{"compound": "chromium tantalate (CrTaO₄)", "space_group": "I4₁md, #109", "method": "r2SCAN+U", "largest atomic magnetic moment [μ_B]": 2.44, "μ_0M_s [T]": 0.00, "energetic preference for ferromagnetism over the lowest-lying alternative ordering [meV per magnetic atom]": -0.7}
{"compound": "Rh1 S1 Sb1 Se2", "space_group": "Pnma, #62", "method": "r2SCAN+rVV10", "ρ [g/cc]": 6.30, "energy above the lowest-energy combination of other phases [meV per atom]": 20, "cohesive energy [eV per atom]": 3.87}